Simulation summary

zinc-blende GaAs (space group F-43m), O on As's site, charge 0, spin 1/2, about C3v symmetry, nucleus: As with 4 Ga at 2.45 to 2.46 Å, 10.08 Å from the atom with the most spin, mean of 3 alike by DFT-HSE06 (remark: this charge is never the stable one; the isotropic part lacks core polarization; in a test radical the isotropic part was over 25% off the all-electron value) → principal HFCC A(⁷⁵As), smallest in magnitude 7.90 MHz, ⁷⁵As principal hyperfine coupling constant of intermediate magnitude 8.36 MHz, principal HFCC A(⁷⁵As), greatest in magnitude 8.76 MHz